DFT results

[r²SCAN+rVV10] AgSn5As3P (space group R3m): magnetic moment = 0.0 μB per atom
[r2SCAN] Ti2NbIn (space group #123): heat of formation = -0.2 eV atom⁻¹
[r2SCAN] BiTaOF6 (space group Cmme): heat of formation = -3.0 eV atom⁻¹
[r²SCAN, of the electrons alone, at long wavelengths] Li5Nd9Ti16O48 (space group #6): optical refractive index = 2.310, linear birefringence = 0.062